Within TASK on r2SCAN geometries, GaAs (F-43m) with Zn on 1.56% of the Ga sites (3.4×10²⁰ cm⁻³) (periodic array of neutral dopants, at the undoped r2SCAN lattice, no spin-orbit coupling) (remark: the same calculation in HSE06 missed its lab check) is found to have an upward shift of the absorption onset energy of 0.259 eV, a hole optical mass of 0.393 m_0 and an unscreened plasma frequency of 1.10 eV.
Within r2SCAN+rVV10, a surface Cl atom (bonded to Ga; level with the surface's top heavy atom; one of 3 alike) of GaN(0001), with three Cl for every four top Ga atoms (remark: the slab has an unscreened polarization field) is found to have an internuclear distance of the chlorine-gallium bond of 2.17 Å.
Within harmonic transition-state theory on RPBE//rev-vdW-DF2, N,N'-dimethylacetamidinate (Me-amd) dissociation Al(Me-amd)(CH<sub>3</sub>)<sub>2</sub>* → Al(CH<sub>3</sub>)<sub>2</sub>* + Me-amd* on Al/Sc-terminated Al<sub>3</sub>Sc(111) (Me-amd: N,N'-dimethylacetamidinate) (remark: the reactant is unbound in this method, so this means little) is found to have a log10 k<sub>fwd</sub> (s⁻¹) at 200 °C of 6.1, a log10 k<sub>fwd</sub> (s⁻¹) at 300 °C of 7.2 and a log10 k<sub>fwd</sub> (s⁻¹) at 400 °C of 8.0.
Zr on C's site in 3C-SiC (F-43m) (charge +2, Zr relaxed off the site, like an interstitial beside a vacancy, no free-carrier scattering, 1e20 defects/cm³) was studied in HSE06 (partly with r2SCAN force constants) + T-matrix and Boltzmann transport (remark: the same calculation in r2SCAN missed its lab check on dopants that give free carriers; the defect's scattering is probably a little low; from a small supercell, whose images affect the defect strongly), where its average phonon-defect relaxation rate 1/τ at 2 THz, force-constant change only equals 0.56 ns⁻¹, its average phonon-defect relaxation rate 1/τ at 3 THz, force-constant change only equals 3.4 ns⁻¹, its average phonon-defect relaxation rate 1/τ at 4 THz, force-constant change only equals 16 ns⁻¹, its average phonon-defect relaxation rate 1/τ at 6 THz, force-constant change only equals 290 ns⁻¹, its average phonon-defect relaxation rate 1/τ at 8 THz, force-constant change only equals 220 ns⁻¹ and its average phonon-defect relaxation rate 1/τ at 12 THz, force-constant change only equals 200 ns⁻¹.
A Zn atom (with a share of the trapped electrons; neighbours O at 1.96, 2.02 and 2.04 Å; nearest metal In at 2.63 Å; 2.3 Å from the defect) at interstitial H (charge -1; as a hydroxyl; nearest metals Zn at 2.3 Å, Zn at 2.3 Å, Zn at 2.5 Å, In at 2.7 Å and In at 3.1 Å) in amorphous In-Ga-Zn-O (In:Ga:Zn = 4:2:3) was studied in LAK ΔSCF on r2SCAN geometries (remark: not checked against measurements; a learned potential made the glass; it may ionize in a larger cell; metals trap two of the electrons, and in HSE06 such forms are almost never as stable as charge +1; without the cell's charged background, about 0.2 eV higher per unit of positive charge), where its ΔBE(Zn 2p) relative to the Zn mean in the defect-free film equals 0.01 eV.
Within HSE06-D3(BJ)//r2SCAN+rVV10, the reaction MoO2Cl2 → MoO2Cl* + Cl* at a full inhibitor layer of aniline (bound by aniline + OH* → C6H6N* + H2O; 4.3 per nm²), less one molecule per cell, on amorphous InGaZnO<sub>4</sub> with 6.9×10¹⁴ OH/cm² (supercell area of 1.16 nm²) (remark: not checked against measurements; one patch of a glass that a learned potential made; the slab has a lower form) is found to have an apparent barrier (transition state vs. separated reactants) of -0.07 eV, an activation energy E<sub>a</sub> referenced to the adsorbed state of 1.14 eV and a reaction energy to the adsorbed products, relative to the separated reactants of -0.84 eV.
Within rev-vdW-DF2 on r2SCAN+rVV10 geometries, the reaction Si-N + HF → Si-F + H-N of one molecule with one Si-N bond in amorphous Si2N2O (at one 1.75 Å bond picked for a low transition state, with the attacked Si bonded to 4 N, and the leaving N to 3 Si at angles of 115° and 154° to the bond) (remark: not checked against measurements; a learned potential made the glass) is found to have an E(pre-reaction complex) − E(empty glass) − E(free molecule) of -0.29 eV.
A surface Si atom (bonded to 4 Si; level with the surface's top heavy atom; one of 3 alike) of bare Si(111), with adatoms and rest atoms (2×2) was studied in r2SCAN+rVV10 (remark: the real surface's full reconstruction is left out), where its length of the shortest silicon–silicon bond equals 2.40 Å and its maximum Si–Si bond length equals 2.47 Å.
polar o-ZrO<sub>2</sub> with 6.25% of the cations replaced by Er and 1.56% of the O sites left vacant as compensation ((111) epitaxial film, -2% biaxial strain, alloy modeled by one Zr<sub>30</sub>Er<sub>2</sub>O<sub>63</sub> SQS) was studied in HSE06 on r2SCAN+rVV10 geometries (remark: not checked against measurements; 4f levels left out), where its calculated band gap (counting any defect levels) equals 4.79 eV.
Within rev-vdW-DF2//r2SCAN+rVV10, RuO4 adsorbed on α-cristobalite SiO<sub>2</sub>(101) slab terminated with NH<sub>2</sub> at 4.9 groups/nm² (supercell area of 1.63 nm²) (remark: not checked against measurements; the slab has a lower form; the surface is metastable, as it has a lower form) is found to have an energy change on adsorption of the intact molecule (negative if bound) of -0.34 eV.
Within r2SCAN meta-GGA, an In atom (bonded to 5 O; 3.21 Å from the defect) at interstitial H (charge -1; as a hydroxyl; nearest metals Zn at 2.3 Å, Zn at 2.3 Å, Zn at 2.6 Å, Zn at 2.7 Å and Zn at 2.9 Å) in amorphous In-Zn oxide (In:Zn = 1:5) (remark: not checked against measurements; a learned potential made the glass; it may ionize in a larger cell; metals trap two of the electrons, and in HSE06 such forms are almost never as stable as charge +1; without the cell's charged background, about 0.2 eV higher per unit of positive charge; with the core hole its sign may differ) is found to have an initial-state In 1s core-level binding energy shift relative to the In average in the defect-free film of -0.48 eV and an In 1s BE shift (initial state only, same atom, defective minus pristine) of 0.09 eV.
Within dielectric-dependent range-separated hybrid r2SCAN, an adatom of Se on free-standing monolayer 2H-MoTe2 (remark: the defect holds the carrier little better than the perfect sheet does; a charge is only barely stable; such values missed their lab check) is found to have a (0/−) CTL above the VBM of 1.76 eV, a (0/−) CTL below the CBM of 0.15 eV and a defect level ε(0/-1) with respect to the vacuum level of -3.64 eV.
Within scalar-relativistic Hartree-Fock, a single gas-phase pair of neutral Xe and Hg atoms (head-on impact, CM-frame energies, lowest electronic state obtained) (remark: not checked against measurements) is found to have a minimum interatomic separation R<sub>min</sub> in a collision at 1 eV of 2.891 Å, a minimum interatomic separation R<sub>min</sub> in a collision at 3 eV of 2.440 Å, a minimum interatomic separation R<sub>min</sub> in a collision at 10 eV of 1.993 Å, a minimum interatomic separation R<sub>min</sub> in a collision at 30 eV of 1.647 Å, a minimum interatomic separation R<sub>min</sub> in a collision at 100 eV of 1.317 Å and a minimum interatomic separation R<sub>min</sub> in a collision at 300 eV of 1.053 Å.
Within CCSD(T)//ωB97X-D3(BJ), the gas-phase reaction HfCl4 + HOSiH2OSiH2OH → Hf(OSiH2OSiH2OH)Cl3 + HCl (second reactant: a molecular model of a pair of neighbouring silanols; surface modeled: silica) (remark: not checked against measurements; the new group bends back onto the metal, which a surface may not allow) is found to have a H(products) − H(reactants) at 298 K of -62.1 kJ/mol.
Within r2SCAN+rVV10, a surface Ru atom (bonded to H and 9 Ru; level with the adsorbate-free surface's top heavy atom; one of 2 alike) beside reacted SiH2(NEt2)2 (split into C8H20N2Si (on Ru) and 2 × H (on Ru)) on clean Ru(0001) surface (adsorbate coverage of 0.63 per nm²) (remark: other products may be lower) is found to have an internuclear distance of the ruthenium-hydrogen bond of 1.97 Å, a length of the shortest ruthenium–ruthenium bond of 2.56 Å and a maximum Ru–Ru bond length of 2.75 Å.
Within r2SCAN-D4//ωB97X-D3(BJ), gaseous TiH2Cl (name: chlorodihydridotitanium) (remark: not checked against measurements) is found to have a vertical ionization potential of 8.78 eV, an IP_ad (cation rearranges during geometry optimization) of 7.51 eV, a vertical EA of 1.23 eV, an EA (adiabatic) of 1.49 eV and a VDE of the anion of 1.78 eV.
An O atom (bonded to 1 In, 1 Ga and 1 Zn; 2.83 Å from the defect) at interstitial H (charge +1; as a hydroxyl; nearest metals Ga at 2.4 Å, In at 2.6 Å, In at 2.7 Å, In at 2.8 Å and In at 3.1 Å) in amorphous In-Ga-Zn oxide (In:Ga:Zn = 2:1:3) was studied in r2SCAN meta-GGA (remark: not checked against measurements; a learned potential made the glass; without the cell's charged background, about 0.2 eV higher per unit of positive charge; with the core hole its sign may differ), where its initial-state O 1s core-level binding energy shift relative to the O average in the defect-free film equals 0.26 eV and its O 1s BE shift (initial state only, same atom, defective minus pristine) equals 0.10 eV.
the dissociation of adsorbed CHCC into adsorbed CH and C2 on the Si-terminated NiSi<sub>2</sub>(111) surface was studied in RPBE//rev-vdW-DF2 (remark: the surface itself rearranges; a much lower path may exist), where its activation energy from the adsorbed reactant equals 2.04 eV.
Within detailed balance with unit sticking on r2SCAN+rVV10//rev-vdW-DF2, CH3C(CH2)OH adsorbed on Ru/Si-terminated CsCl-type RuSi(110) (remark: the same calculation in rev-vdW-DF2 missed its lab check on binding energies) is found to have a log10 of the thermal desorption rate constant k<sub>des</sub> in s⁻¹ at 200 °C of 6.6, a log10 of the thermal desorption rate constant k<sub>des</sub> in s⁻¹ at 300 °C of 8.3 and a log10 of the thermal desorption rate constant k<sub>des</sub> in s⁻¹ at 400 °C of 9.5.
Within LAK on r2SCAN geometries, an O atom (bonded to 3 Ga; 2.50 Å from the defect) at an O vacancy holding two H (charge 0; as two H on metals; the missing O was bonded to 1 In and 2 Ga; nearest metals Ga at 1.8 Å, In at 2.1 Å, Ga at 2.9 Å, Ga at 3.0 Å and Ga at 3.3 Å) in non-crystalline In-Ga oxide of metal composition In:Ga = 1:1 (remark: such values missed their lab check; a learned potential made the glass; includes a lasting rearrangement of the glass) is found to have a ¹⁷O NMR quadrupolar coupling parameter C_Q of 4.45 MHz.
zinc on the Al sublattice at the Σ3 (112)[1-10] symmetric tilt grain boundary in RuAl with the CsCl structure (solute coverage of 2.29 nm⁻²) was studied in LAK + Landauer transport (remark: the same calculation in r2SCAN missed its lab check on pure metals' clean boundaries; may not be converged), where its Δγ<sub>GB</sub> (specific resistance change from the clean GB) equals 0.046 fΩ m², its specific resistance equals 0.743 fΩ m², its average electron reflection coefficient equals 50.4 % and its Landauer conductance per unit area equals 0.6775 ×10¹⁵ S/m².
An O atom (bonded to 1 In, 1 Ga and 2 Zn at 1.81 to 2.34 Å) in amorphous In-Ga-Zn oxide (In:Ga:Zn = 1:3:6) (defect-free, quenched sample 4) was studied in r2SCAN with semicore states (remark: such values missed their lab check; a learned potential made the glass), where its ¹⁷O NMR quadrupolar coupling parameter C_Q equals -3.67 MHz.
Within rev-vdW-DF2, a bilayer of WSSe (S-W-Se from the bottom) on MoSSe (Se-Mo-S from the bottom) in AbA BcB stacking (sites labeled bottom to top, uppercase for anions and lowercase for cations, strained to the same lattice parameter) (remark: not checked against measurements; sensitive to the choice of valence shells) is found to have a van der Waals gap (distance between facing atomic planes) of 2.995 Å.
HfO<sub>2</sub>:Ce (Pca2₁, Ce on 6.25% of cation sites) (one Hf<sub>30</sub>Ce<sub>2</sub>O<sub>64</sub> quasi-random supercell as a single-domain (111) film, equibiaxial strain of -1%, Voigt axes set with 1 on the long axis and 3 on the polarization vector counted from the fluorite structure) was studied in r2SCAN meta-GGA (remark: not checked against measurements), where its second-order elastic constant C11 equals 399 GPa, its second-order elastic constant C22 equals 415 GPa, its second-order elastic constant C33 equals 407 GPa, its second-order elastic constant C23 equals 142 GPa, its second-order elastic constant C13 equals 125 GPa and its second-order elastic constant C12 equals 161 GPa.